r2SCAN+rVV10 predicts that Cd$_{10}$Mg$_{4}$SnTe$_{16}$ (I$\bar{4}$2m) has a magnetization M of 0.00 μB/atom.

DFT-r2SCAN gives a (10$\bar{1}$0) slab of Pt$_{9}$Sc$_{5}$Si$_{7}$ (P$\bar{6}$) an E$_{surf}$ of 1.81 J/m^2.